{"compound": "Nb12InSn3", "space_group": "Pmmm", "system": "(111) surface", "method": "DFT-PBEsol", "specific surface energy [J/m²]": 2.18}
{"compound": "Mo4Nb2W3(10-11)", "space_group": "No. 164", "method": "DFT-r2SCAN", "specific surface energy [J/m²]": 3.33}